| Compound | Symmetry | Method | Result |
|---|---|---|---|
| LiBaSb | P63/mmc | r²SCAN+rVV10 | centroid of the Li-projected phonon DOS 292 1/cm; centroid of the Ba-projected phonon DOS 76 1/cm; centroid of the Sb-projected phonon DOS 89 1/cm |
| Ba2(NO3)(OH)3 | P-62m, hexagonal | r²SCAN | centroid of the Ba-projected phonon DOS 100 1/cm; centroid of the N-projected phonon DOS 925 1/cm; centroid of the H-projected phonon DOS 1566 1/cm; centroid of the O-projected phonon DOS 373 1/cm |
| KHg(CN)2Cl·H2O | Pnma | r²SCAN+rVV10 | centroid of the K-projected phonon DOS 113 1/cm; centroid of the Hg-projected phonon DOS 71 1/cm; centroid of the C-projected phonon DOS 664 1/cm; centroid of the O-projected phonon DOS 344 1/cm; centroid of the N-projected phonon DOS 499 1/cm; centroid of the H-projected phonon DOS 1638 1/cm |
| ZnFe2F6 | P4_2/mnm, tetragonal | r²SCAN+U | centroid of the Zn-projected phonon DOS 189 1/cm; centroid of the Fe-projected phonon DOS 217 1/cm; centroid of the F-projected phonon DOS 283 1/cm |
| rock salt DyAs | - | r²SCAN | centroid of the Dy-projected phonon DOS 107 1/cm; centroid of the As-projected phonon DOS 164 1/cm |
| Pr3Si6N11 | P4bm, tetragonal | r²SCAN | centroid of the Pr-projected phonon DOS 140 1/cm; centroid of the Si-projected phonon DOS 536 1/cm; centroid of the N-projected phonon DOS 603 1/cm |
| Ca2Cr2O7 | C2/m, monoclinic | r²SCAN+U | centroid of the Ca-projected phonon DOS 205 1/cm; centroid of the Cr-projected phonon DOS 375 1/cm; centroid of the O-projected phonon DOS 397 1/cm |
| GaMoF6 | R-3, rhombohedral | r²SCAN+U | centroid of the Ga-projected phonon DOS 262 1/cm; centroid of the Mo-projected phonon DOS 234 1/cm; centroid of the F-projected phonon DOS 321 1/cm |